First-principles data

Calculations on TlHgSbCl6 in P-31c with r2SCAN+rVV10 yield an energy above hull (E_hull) of 65 meV/atom, a cohesive energy (E_coh) of 2.52 eV/atom, a density of 4.43 g/cm³ and an E_form (SOC) of -0.961 eV/atom.
Calculations on Sr2Sn2Bi in Cmmm with r2SCAN+rVV10 yield a volume per atom of 33.1 Å3/atom.